{"compound": "ReCl3", "space_group": "P21/m", "method": "r²SCAN+rVV10", "B_0 [GPa]": 14}